Calculated properties

Co1 Te2 Zn1 (#160) by GGA-PBEsol → formation energy -0.02 eV/atom
ordered GaTe0.5Se0.5 (#186), ultrathin sheet, 4 monolayers by r2SCAN+D3(BJ) → mean distance to the nearest neighbour 2.496 Å, height between the outermost atoms 29.52 Å, mean spacing of the layers 8.227 Å
ordered Sn1.5Ge1.5N4 (#146), neutral Ge monovacancy, 28 atoms/cell by GGA-PBEsol → net spin moment of the cell 4 μB, largest spin moment on one atom 0.812 μB
Cl6 K2 Mo1 (#225), (111) facet, 22.5 Å slab by revPBE (remark: doubtful: it includes the strain energy of another functional's geometry) → surface energy 0.02 J/m2
Al1 As1 Ga2 P2 (#156), (11-20) facet, 5.9 Å slab by GGA-PBE → electron affinity 4.92 eV
Al2 Hf1 O6 Pb1 (#164), (11-20) facet, 3.5 Å slab by HSE → calculated band gap 3.80 eV
Al1 As1 Ga1 In1 Sb2 (#6), neutral As on the Sb site (site 2 of 4), 24-atom cell, μ_i = μ_i(pure element) by GGA-PBEsol → formation energy -0.39 eV
Ta1 Ti1 (#65), (010) facet, 18.6 Å slab by vdW-DF-cx (remark: doubtful: it includes the strain energy of another functional's geometry) → surface energy 2.39 J/m2
Sn4S3Se2Te3 (Pm), Br substituting for Se (site 1 of 2), 1 in 4 by PBE+D3 → density of states within about 0.4 eV of the Fermi level 0.277 states/eV per atom
Bi2 Se1 Te2 (#166), ultrathin sheet, 3 monolayers by PBE+D3(BJ) → ionization potential 5.02 eV
ordered Mg0.5Cd0.25Zn0.25O (#65), F dopant on an O site (next to 2 Cd, 2 Mg and 2 Zn), doped with 6.25% fluorine and biaxially strained by -2% in the (110) plane by GGA-PBEsol → calculated gap between filled and empty levels 0.000 eV
YLuO3 (P3m1) by GGA-PBEsol → formation energy -3.70 eV/atom
Mg1 Mo1 O6 Pb1 Sr1 (#82) by AM05 → volume 12.4 Å³/atom
C1 Ge3 Si4 (#215), neutral C on the Si site, 32 atoms/cell by optB88-vdW → density of states within about 0.4 eV of the Fermi level 0.119 states/eV per atom
Co1 Mn1 (#166), (10-10) facet, 5.6 Å slab by GGA-PBE (remark: doubtful) → work function 4.03 eV
ordered Ba0.5Sr0.5Zr0.5Ti0.5O3 (#47) by GGA-PBEsol → formation energy -3.28 eV/atom
ordered Hf0.5Ti0.5O2 (#119) by HSE03 → calculated band gap 3.44 eV [lab value: Hf0.5Ti0.5O2 (orthorhombic, Pbcn): optical gap 3.42 eV (nanostructure, nanocrystalline sputtered film, allowed indirect transition, optical transmission)]
O7 Sc2 Si1 Ti1 (#8) by GGA-PBEsol → volume 12.2 Å³/atom
TaMo3Se8 (P-6m2), neutral Se-on-Mo antisite (site 2 of 2), 36-atom cell, from the pure elements by DFT-LDA (remark: doubtful: it includes the strain energy of another functional's geometry) → formation energy 4.78 eV
ordered W0.5Mo0.5GeSi (#12), neutral Mo monovacancy, 36-atom cell, μ_i = μ_i(pure element) by r²SCAN (remark: doubtful: it includes the strain energy of another functional's geometry) → formation energy 3.26 eV
Sc2InAlO6 (R3) by r²SCAN → calculated widest gap near the Fermi level 4.534 eV, calculated gap between filled and empty levels 4.534 eV
Ge2 Si2 Ta1 Ti3 (#47), neutral Ta monovacancy, 32-atom cell, μ_i = μ_i(pure element) by r²SCAN (remark: doubtful: it includes the strain energy of another functional's geometry) → formation energy 1.21 eV
Si3C2Ge (I-4m2), (100) surface, 8.2 Å film by PBE+D3(BJ) → work function 4.63 eV
S2 Ta1, ultrathin sheet by GGA-PBE → density of states within about 0.4 eV of the Fermi level 0.444 states/eV per atom